{"compound": "amorphous InGaZnO4 with 6.9 OH/nm²", "system": "band of the Si-H stretch of SiH2 bonded to N and O (the lower in wavenumber of 2 such; one mode per cell) at the reacting site before the step O-SiH2(NHtBu)* + H2O → O-SiH2(OH)* + tBuNH2 (earlier: SiH2(NHtBu)2 binds at O-H and loses NHtBu as tBuNH2), 1.2 nm² surface cell", "method": "r2SCAN+rVV10", "remark": "not checked against measurements; one small patch, and a learned potential made the glass", "IR intensity per cell with the field normal to the surface [km/mol]": 34}
{"compound": "reactant complex of the gas-phase ligand exchange Mo(CH2CHCH2)Cp(CO)2 + Al(CH3)3 → Mo(CH3)Cp(CO)2 + Al(CH2CHCH2)(CH3)2", "system": "S = 0", "method": "PBE0-D3(BJ)//ωB97X-D3(BJ)", "remark": "not checked against measurements", "enthalpy change from the free reactants at 298 K [kJ/mol]": -26.6}
{"compound": "zincblende ZnS(110) surface with one H2S adsorbed per surface Zn atom and 1/3 of the molecules dissociated to SH + H", "system": "loss peak (mostly the S-H stretch of weakly hydrogen-bonded SH2 bonded to Zn; the lower in wavenumber of 2 such) in the infrared difference spectrum (after less before, reacting groups only, field normal to the surface, 20 cm-1 line width) of the step S-H* + SiMe3(NMe2) → S-SiMe3* + HNMe2, 1.2 nm² surface cell", "method": "r2SCAN+rVV10", "remark": "not checked against measurements; the product may have lower forms", "IR intensity loss per cell (equivalent single line of the same peak height) [km/mol]": 21}
{"compound": "reaction Co(iPr-dad)2(g) + Si2H6(g) → CoSi2(s) + 4 CH3CCH(g) + 4 HCN(g) + 9 H2(g)", "system": "iPr-dad: 1,4-diisopropyl-1,4-diazabutadiene", "method": "ωB97M-V with measured sublimation enthalpies and rev-vdW-DF2's formation energy of the solid", "remark": "this method missed its lab check", "298 K reaction enthalpy [eV]": 11.84}
{"compound": "a single Ag adatom on Mo(100)", "method": "transition-state theory on PBEsol", "remark": "the same calculation in r2SCAN+rVV10 missed its lab check on barriers; a lower route may have been missed", "site-to-site jump frequency per path along the second-easiest direction at 25 °C [s⁻¹]": 2500, "site-to-site jump frequency per path along the second-easiest direction at 100 °C [s⁻¹]": 150000, "site-to-site jump frequency per path along the second-easiest direction at 250 °C [s⁻¹]": 1.7e+07, "site-to-site jump frequency per path along the second-easiest direction at 400 °C [s⁻¹]": 2.3e+08}
{"compound": "β-Ga2O3", "space_group": "C2/m", "system": "Ca on Ga's site next to Ge on Ga's site, charge +1, spin 1/2, on the Ga site with 4 O at a mean 1.84 Å and the Ga site with 6 O at a mean 2.00 Å, about C1 symmetry, nucleus: Ca with 6 O at 2.18 to 2.31 Å, part of the defect, 2.31 Å from the atom with the most spin", "method": "DD-PBE0 on HSE06 geometries", "⁴³Ca quadrupolar coupling constant C_Q [MHz]": -3.46, "N↑ − N↓ in the atom's Voronoi cell [electrons]": -0.001}
{"compound": "P4mm PbTiO3(001) slab between two RuO2-terminated SrRuO3(001) electrodes held at the same potential", "system": "17 cation planes, PbO termination, cubic perovskite SrRuO3 electrodes adopting the film's in-plane lattice, abrupt single-domain model, Ca occupying all terminal cation sites at the top interface, polarization vector pointing away from the top interface", "method": "r2SCAN+rVV10", "remark": "not checked against measurements; a band edge is near the Fermi level in r2SCAN+rVV10, so carriers may spill into the film", "OOP polarization at E = 0 for the atomic configuration at the center of the film [μC cm⁻²]": 62.4}
{"compound": "anatase (TiO2)", "system": "complex of a nitrogen dopant on an oxygen site and a nitrogen dopant on an oxygen site (NO–NO), charge +2, Ci but nearly C2h symmetry, atom: the other of the defect's two N, with 1 N and 3 Ti as neighbours", "method": "r²SCAN", "single-atom spring constant k_max along the stiffest direction with all other atoms clamped [eV/Å²]": 63.7, "on-site IFC (intermediate axis, other atoms fixed) [eV/Å²]": 21.7, "smallest eigenvalue of the on-site force-constant matrix with all other atoms held fixed [eV/Å²]": 4.64}
{"compound": "perovskite BaTiO3/CaTiO3 (111) superlattice", "system": "cation planes per layer: 3 and 1 alternating, stress: 0, space group: P1, axes: pseudocubic, a ≤ b ≤ c", "method": "r2SCAN+rVV10", "remark": "not checked against measurements; the cell is polar, so this may be a frozen ferroelectric's response", "polarization estimated from nominal ionic charges [μC cm⁻²]": 29.8}
{"compound": "fluorine-passivated Si0.5Ge0.5(100)-2×1 surface with a single F bonded to every dimer atom", "system": "etch step H(g) → H (on the site's neighbour Si), with the surface's Ge-Si parted (the first reaction of H• near the Si-Si back bond of (*GeF)(*Si)2SiF), near the site: one Si that starts bonded to Si at 2.35, Ge at 2.40, Ge at 2.40 and Ge at 2.40 Å, 1.22 nm² cell", "method": "HSE06-D3(BJ)//r2SCAN+rVV10 with a ωB97M-V cluster correction", "remark": "not checked against measurements; one random arrangement of the alloy", "product energy relative to the separated reactants [eV]": -1.18}
{"compound": "polar orthorhombic (Pca21) Hf0.5Zr0.5O2 with Sr on 6.25% of the cation sites and compensating vacancies on 3.12% of the O sites", "system": "(111) film at 0% biaxial strain, one quasi-random Hf15Zr15Sr2O62 cell, uniform polarization reversal with the polar and spacer layers swapping roles", "method": "r2SCAN+rVV10", "mean anion displacement relative to the cations [Å]": 0.482, "path-averaged Z* per anion [e]": -1.97}
{"compound": "β-Si3N4(0001) covered with NH2 (6.0 nm⁻²) and NH (6.0 nm⁻²)", "system": "band of the twist of NH2 bonded to Hf and Si (one mode per cell) at the reacting site after the step N-H* + Hf(NMe2)4 → N-Hf(NMe2)3* + HNMe2, 1.5 nm² surface cell", "method": "rev-vdW-DF2", "remark": "not checked against measurements; the product may have lower forms", "IR intensity per cell with the field normal to the surface [km/mol]": 1.0}